Simulation summary

tin germanide (SnGe11) (Cm, No. 8) | GFN1-xTB (tight binding) | density of states within about 0.4 eV of the Fermi energy 0.071 states/eV per atom
Ti5Sn2 intermetallic (C2/m, No. 12), substitutional Sc on the Ti site (Sc_Ti) (site 1 of 3), 1 in 20 | HSE06 hybrid DFT | density of states within about 0.4 eV of the Fermi energy 0.625 states/eV per atom
Hf5Zn3 intermetallic (P4/mmm, No. 123), (1 1 0) slab, 11.3 Å film | N12 (remark: doubtful: it includes the strain energy of another functional's geometry) | surface energy γ 2.05 J/m²
Np4SO3 (Pm-3m, No. 221), substitutional Se on the S site (Se_S), 1 in 4 | PET-OMat-S (machine-learned potential) | energy of substitution 2.31 eV
RhCo (P-3m1), (10-10) surface, 4.5 Å film | HSE06 hybrid DFT (remark: doubtful: it includes the strain energy of another functional's geometry) | surface energy γ 2.10 J/m²
lanthanum nickel oxide (LaNi2O4) (I41/a, No. 88), neutral O-site vacancy (V_O), 28-atom cell | r2SCAN meta-GGA | average outward displacement of the defect's nearest neighbors 0.049 Å | max. displacement of host atoms 0.555 Å
tetragonal perovskite lead titanate, substitutional Se on the Ti site (Se_Ti), 1 in 8 | DFT (PBEsol) | energy of substitution 7.71 eV
B4P2AsSb (Cm, No. 8), substitutional Sn on the As site (Sn_As), 1 in 4 | r2SCAN meta-GGA | unit-cell edge length a 11.25 Å | unit-cell parameter b 3.369 Å | c 5.921 Å | average nearest-neighbor distance at the 4-coordinate dopant site 2.243 Å | ΔV_atom/V_atom 1.546 %
In2Ga4SeS5 (Cm) | rMS-RPBEl | calculated VBM–CBM gap 1.49 eV
BaSr2Ag6 (P6/mmm) | HSE06 hybrid DFT | density of states within about 0.4 eV of the Fermi energy 0.350 states/eV per atom
zirconium iridium arsenide (ZrIrAs) (P-6m2, No. 187), (11-20) slab, 10.8 Å film | DFT (PBEsol) | surface energy γ 1.94 J/m²
tantalum(V) nitride (Cmcm, No. 63), substitutional vanadium on the Ta site (site 2 of 2), 1 in 18 | HISS+SOC | calculated largest gap near E_F 2.743 eV | calculated ε(lowest unoccupied) − ε(highest occupied) 2.743 eV